DFT results

monoclinic RuLi3O4 [P2/c, No. 13]
functional: r2SCAN + spin-orbit coupling
orbital magnetic moment of ruthenium with spins along the b axis: -0.015 Bohr magnetons
orbital moment μ_L of Ru for spins parallel to [1 0 −0.16]: -0.013 Bohr magnetons

SrRuSbO6 [P312]
functional: r2SCAN + spin-orbit coupling
orbital moment μ_L of Ru for spins parallel to [−0.03 0 1]: -0.017 Bohr magnetons
orbital moment μ_L of O for spins parallel to [−0.03 0 1]: 0.004 Bohr magnetons
orbital moment μ_L of Ru for spins parallel to [1 0 0.03]: -0.011 Bohr magnetons
orbital moment μ_L of O for spins parallel to [1 0 0.03]: 0.003 Bohr magnetons

tetragonal AuNiV [I4mm, No. 107]
functional: r2SCAN + spin-orbit coupling
orbital moment per Au atom (M ∥ c): -0.002 Bohr magnetons
orbital magnetic moment of vanadium with spins along the a axis: -0.007 Bohr magnetons
orbital magnetic moment of gold with spins along the a axis: 0.007 Bohr magnetons

tetragonal MnCsSb [P4/nmm, No. 129]
functional: r2SCAN + spin-orbit coupling
orbital moment per Mn atom (M ∥ c): 0.032 Bohr magnetons
orbital magnetic moment of manganese with spins along the a axis: 0.021 Bohr magnetons

trigonal Mn2CaTl3Cl9 [P-3m1, No. 164]
functional: r2SCAN + spin-orbit coupling
orbital moment per Mn atom (M ∥ c): 0.005 Bohr magnetons
orbital magnetic moment of manganese with spins along the a axis: 0.005 Bohr magnetons

ZrTaMn2Ir2Al2 [P-4m2]
functional: r2SCAN + spin-orbit coupling
orbital moment per Mn atom (M ∥ c): 0.023 Bohr magnetons
orbital moment per Ir atom (M ∥ c): 0.022 Bohr magnetons
orbital magnetic moment of manganese with spins along the a axis: 0.030 Bohr magnetons

Mn2GaAl [Pmmm]
functional: r2SCAN + spin-orbit coupling
orbital magnetic moment of manganese with spins along the a axis: 0.011 Bohr magnetons
orbital moment per Mn atom (M ∥ c): 0.011 Bohr magnetons

hexagonal CrNbSi [P-62m, No. 189]
functional: r2SCAN + spin-orbit coupling
orbital moment per Nb atom (M ∥ c): -0.001 Bohr magnetons
orbital moment per Cr atom (M ∥ c): -0.010 Bohr magnetons
orbital magnetic moment of chromium with spins along the a axis: -0.003 Bohr magnetons